DFT results

crystal, case, functional, remark, interlayer binding energy (in AbBcBbA BaAcAaB stacking) [meV/Å²], sliding barrier (out of AbBcBbA BaAcAaB stacking) [meV per unit cell], sliding barrier per area (out of AbBcBbA BaAcAaB stacking) [meV/Å²], sliding barrier (out of AbBcBbA CbBaBbC stacking) [meV per unit cell], peak interlayer shear stress (out of AbBcBbA BaAcAaB stacking) [MPa]
bilayer of WSiGeN4 (N-Ge-N-W-N-Si-N from the bottom) on WSi2N4 sliding from AbBcBbA BaAcAaB to AbBcBbA CbBaBbC stacking, "stacking listed bottom to top, anions in uppercase, layers strained to a common in-plane lattice constant", r²SCAN+rVV10, not checked against measurements, 30.00, 40.94, 5.548, 1.30, 1185